Q: What does rev-vdW-DF2 give for TaF5 adsorbed on Ru(0001), with a full layer of H in fcc hollows (coverage 0.99 per nm², intact) (remark: not checked against measurements; counts from the monomer, though the vapour can be largely dimers)?
A: The adsorption energy (negative if bound) is -0.26 eV.